Calculated properties

LAK on r2SCAN geometries predicts that an In atom (bonded to 6 O at 2.12 to 2.33 Å) in a-InGaZnO4 (cooling rate 270 K/ps) (quenched sample no. 5, free of defects) (remark: such values missed their lab check, which had only other elements; a learned potential made the glass) has an indium-115 quadrupolar coupling C_Q of -196 MHz. harmonic transition-state theory on rev-vdW-DF2 predicts that BHF2(a) → BF2(a) + H(a) on the W(110) facet (remark: this method missed its lab check on barriers) has a log10 of the forward rate coefficient in s⁻¹ at 200 °C of 12.0, a log10 of the forward rate coefficient in s⁻¹ at 300 °C of 12.3, a log10 of the forward rate coefficient in s⁻¹ at 400 °C of 12.5, a log10 of the reverse rate constant in s⁻¹ at 300 °C, per site at unit coverages of 11.1 and a log10 of the reaction probability per gas-surface collision at 300 °C of 0.0. CCSD(T)//PBE0-D3(BJ) gives the gas-phase reaction TaMe5 + HF → TaMe4F + CH4 (remark: not checked against measurements; the reactants first form a complex; the barrier from the reactants' complex may be much higher) a ΔH‡ (298 K), one step, relative to separated reactants of -6.3 kJ/mol. r2SCAN+rVV10 predicts that the reaction [C4H9S]* + Hf(NO3)4 → NO3* + [C4H9S]Hf(NO3)3 at a full inhibitor layer of butanethiol (bound by BuSH → C4H9S* + ½ H2; 5.7 per nm²) on clean (0001) surface of ruthenium (supercell area of 1.57 nm²) (remark: not checked against measurements; from a constrained structure, not a true saddle) has a ΔE_TS (vs. separated reactants) of 3.18 eV. DLPNO-CCSD(T)/CBS//B3LYP-D4 plus ωB97M-V/SMD solvation predicts that the aqueous cleavage of the Si-O bond of SiF3-OSiH3 (a cluster model of SiO2) by NH3 (3 further explicit waters, etchant at 1 mol/L, associative path) (remark: this method missed its lab check; the change with temperature is unreliable) has a log10 of the per-bond transition state theory rate in s⁻¹ at 80 °C in 1 M etchant of 2.0. HSE06-D3(BJ)//r2SCAN+rVV10 predicts that the reaction Hf* + 4 F* + 3 Al(CH3)3(g) → Hf vacancy + HfF(CH3)3(g) + 3 AlF(CH3)2(g) at a top Hf atom (originally bonded to 6 F) on non-crystalline HfOF2 (cell area 1.39 nm²) (remark: r2SCAN+rVV10 missed its lab check on which materials etch; one site of one small amorphous model) has an overall reaction energy, normalised to the number of atoms removed of 3.28 eV. RPBE//rev-vdW-DF2 predicts that the reaction NbCp(CO)3* → Nb(CO)3* + (Cp)* on Si-terminated NbSi2(10-12) (remark: the surface itself rearranges; the saddle has no imaginary mode on a rigid slab; the barrier may be too low, as DFT didn't follow the whole path; the barrier may be far too high, as the path may not begin at the reactant's lowest pose; DFT didn't follow the whole path) has an E_a from the adsorbed reactant of 1.90 eV. r2SCAN+rVV10 gives the short-circuited Al/KNbO3/Al heterostructure (tetragonal P4mm film, all layers (001)-oriented) (17 cation planes thick, ending in NbO2, fcc Al strained to fit the film, abrupt single-domain model, planes counted from the interface that the polarization points away from) (remark: not checked against measurements) an average Bader charge of the cations in cation plane 7 of 2.84 e, an average Bader charge of the cations in cation plane 8 of 0.83 e, an average Bader charge of the cations in cation plane 9 of 2.84 e, an average Bader charge of the cations in cation plane 10 of 0.83 e, an average Bader charge of the cations in cation plane 11 of 2.84 e and an average Bader charge of the cations in cation plane 12 of 0.83 e. harmonic transition-state theory on RPBE//rev-vdW-DF2 predicts that decomposition of adsorbed Pt(CH2CHCH2)(CH2CCH2) to adsorbed Pt(CH2CHCH2) and adsorbed CH2CCH2 on the Pt(111) surface (remark: the saddle has no imaginary mode on a rigid slab) has a log10 of the forward rate coefficient in s⁻¹ at 200 °C of 8.6, a log10 of the forward rate coefficient in s⁻¹ at 300 °C of 9.4, a log10 of the forward rate coefficient in s⁻¹ at 400 °C of 9.9 and a log10 of the reverse rate constant in s⁻¹ at 300 °C, per site at unit coverages of 8.6. DFT-LDA gives monoclinic (P21/c) HfO2 with Ta on 3.12% of cation sites and N on 1.56% of anion sites (relaxed lattice parameters and positions (zero stress), one Hf31TaO63N SQS, no configurational averaging) (remark: not checked against measurements) a mean electronic dielectric constant of 5.08. harmonic transition-state theory on RPBE//rev-vdW-DF2 predicts that the reaction Ir(chd)* + O* → Ir* + cyclo[CH(O)CHCH2CH2CHCH]* on Ir(211) (chd: 1,3-cyclohexadiene) (remark: the barrier may be far too high, as the path may not begin at the reactant's lowest pose) has a 200 °C forward rate constant per site at unit coverages, log10(k/s⁻¹) of -25.3, a 300 °C forward rate constant per site at unit coverages, log10(k/s⁻¹) of -18.5, a 400 °C forward rate constant per site at unit coverages, log10(k/s⁻¹) of -13.7 and a log10 of the reverse rate constant in s⁻¹ at 300 °C, per site at unit coverages of -4.8. PBEsol ΔSCF on r2SCAN+rVV10 geometries predicts that an O atom (in C5H9O2; bonded to C, and to Si of the surface) of reacted tBuCOOH (split into C5H9O2 (on Si) and H (on O)) on dried non-crystalline SiO2 with strained, surface-exposed Si and free OH at an areal density of 1.4 nm⁻² (adsorbate coverage of 0.69 per nm²) (remark: its lab check passed, but had no case like this; one small patch, and a learned potential made the glass; the surface is metastable, as it has a lower form; other products may be lower) has an O 1s core-level binding energy (CLBE, from the surface's pre-adsorption vacuum level, aligned to one measured peak) of 539.03 eV and a ΔE_B(O 1s) relative to the substrate line of 0.86 eV. transition-state theory with Eckart tunneling on r2SCAN-D4//ωB97X-D3(BJ) predicts that the gas-phase protolysis Ti(N(CH3)2)4 + NH3 → Ti(N(CH3)2)3(NH2) + HN(CH3)2 (remark: the same calculation in ωB97M-V missed its lab check on rates) has a log₁₀[k_∞(100 °C)/(cm³ molec⁻¹ s⁻¹)] of -20.6, a log₁₀[k_∞(200 °C)/(cm³ molec⁻¹ s⁻¹)] of -19.3, a log₁₀[k_∞(300 °C)/(cm³ molec⁻¹ s⁻¹)] of -18.4 and a log₁₀[k_∞(400 °C)/(cm³ molec⁻¹ s⁻¹)] of -17.6. PBEsol (partly with r2SCAN force constants) + T-matrix and Boltzmann transport predicts that Mg on Al's site in zinc-blende AlP (F-43m) (charge -1, no free-carrier scattering, 1e20 defects/cm³) (remark: the same calculation in r2SCAN missed its lab check on dopants that give free carriers) has a κ_lat at room temperature with the defects modeled as pure mass disorder of 82.3 W/(m K). DFT (r2SCAN) gives A15 V3Sb (Pm-3n) (r2SCAN structure) a G/A (ballistic) across (001) of 0.233 ×10¹⁵ S/m², a G/A (ballistic) across (110) of 0.242 ×10¹⁵ S/m² and a G/A (ballistic) across (111) of 0.245 ×10¹⁵ S/m². r2SCAN+rVV10 gives a C atom (in C5H5Mg; bonded to H and 2 C; one of 3 alike) of the adsorbed product of the step N-H* + MgCp2 → N-Mg(C5H5)* + CpH on β-Si3N4(0001) with 6.0 NH2 and 6.0 NH per nm² (coverage 0.67 per nm²) (remark: the product may have lower forms) a d(C–H) of 1.08 angstrom, an interatomic distance between bonded C atoms of 1.41 angstrom and a z − z(top heavy atom of the adsorbate-free surface) of 3.0 angstrom. DFT (r2SCAN) gives Cu replacing Ni at the (101) twin boundary in NiSi with the MnP structure (solute swapped for a Ni atom 1.8 Å from the plane of the boundary, one per 1.01 nm² of boundary area) (remark: not checked against measurements) an impurity segregation energy with respect to a substitutional lattice site in bulk NiSi (negative if bound) of -0.19 eV. optB86b-vdW on r2SCAN geometries gives Mo solute in Ru-Al compound RuAl (Pm-3m) (chemical-potential range limited by precipitation of the pure elements or by vacancies forming spontaneously, without other compounds as competing phases) (remark: the same calculation in r2SCAN missed its lab check; this route is in doubt) an equilibrium activation energy for diffusion by the Ru vacancy mechanism, relative to its most stable site (Ru-rich limit) of 5.61 eV, a Q (V_Al mechanism, equilibrium, Ru-rich, from the most stable site) of 6.30 eV, a Q (V_Ru mechanism, equilibrium, Al-rich, from the most stable site) of 2.55 eV and an equilibrium activation energy for diffusion by the Al vacancy mechanism, relative to its most stable site (Al-rich limit) of 8.27 eV. ωB97M-V//r2SCAN+rVV10 predicts that the reaction Al* + F* + Ga(NMe2)3(g) → Al(NMe2)* + GaF(NMe2)2(g) at a top Al atom (originally bonded to 2 O and 2 F) on amorphous Al2O3 surface with an F coverage of 7.2 nm⁻² (cell area 1.11 nm²) (remark: not checked against measurements; one patch of a glass that a learned potential made; the surface is metastable, as it has a lower form) has a ligand-uptake reaction energy of 0.22 eV. harmonic transition-state theory on RPBE//rev-vdW-DF2 predicts that *SiBrCl3 → *SiBrCl2 + *Cl on C54-TiSi2(111) (Si-terminated) (remark: the reactant is unbound in this method, so this means little) has a log10 of the forward rate coefficient in s⁻¹ at 200 °C of 3.3, a log10 of the forward rate coefficient in s⁻¹ at 300 °C of 4.9 and a log10 of the forward rate coefficient in s⁻¹ at 400 °C of 6.1. transition-state theory on ωB97M-V//r2SCAN+rVV10 predicts that (cyclopentadienyl)tris(dimethylamido)hafnium adsorbed on a full inhibitor layer of butyl(dimethylamino)dimethylsilane (bound by SiMe2(nBu)(NMe2) + H* → SiC6H15* + C2H7N; 2.5 per nm²), less one molecule per cell, on non-crystalline HfO2 with 6.7 surface OH groups per square nanometer (1.19 nm² surface unit cell, gas-phase pressure of 10 Pa) (remark: not checked against measurements; one patch of a glass that a learned potential made; with estimated vibrations) has a log10(equilibrium coverage) of the molecularly adsorbed species at 250 °C, as a fraction of sites and with reactions neglected of -5.6. PBEsol + Landauer transport predicts that the hcp Re(0001) / fcc Ir(111) junction (listed from the bottom up, strained by up to 0.7%, close-packed rows parallel) (remark: the same calculation in r2SCAN missed its lab check; an idealized interface) has an area-specific resistance of 0.786 fΩ m², a mean electron reflection probability for incidence from the lower Re of 53.6 %, a 1 − T̄ for electrons incident from the upper Ir (T̄ = mean transmission probability) of 60.9 % and a ballistic Landauer conductance per unit area of 0.7285 ×10¹⁵ S/m². LAK + Boltzmann transport predicts that RuO2-capped hcp Ru(11-20) with a thin, melt-quenched cap (layer areal density 41 atoms/nm², average of 2 samples, 80 Å² in-plane cell) (remark: the same calculation in r2SCAN missed its lab check; a learned potential made the layer) has a complement of the specularity parameter, 1 - p (0 for specular scattering) of 0.773, a surface-scattering contribution to the resistivity–thickness product per surface, thick-film limit, averaged over current directions of 5.94 μΩ cm nm, a dρ/d(1/t) per surface in the thick-film limit, J ∥ [0001] of 3.41 μΩ cm nm and a dρ/d(1/t) per surface in the thick-film limit, J ∥ [1-100] of 8.46 μΩ cm nm. r2SCAN-D4//ωB97X-D3(BJ) gives the gas-phase dissociative ionization e⁻ + Mg(OAc)2 → Mg(OAc)⁺ + OAc + 2 e⁻ (remark: not checked against measurements) a thermochemical threshold at 0 K of 11.96 eV.